| Crystal | Symmetry | Method | Remark | Result | measured |
|---|---|---|---|---|---|
| TmFe2O4 | C2/m | DFT-HSE06 | 4f levels left out | theoretical least direct gap 0.90 eV | - |
| hexagonal Fe3Ge2 (iron germanide) | P-6m2, #187 | r2SCAN with spin–orbit coupling | - | spin magnetisation 1.18 T | Fe1.5Ge (alloy, Ni2In type, P63/mmc): saturation moment per atom = 0.84 μB |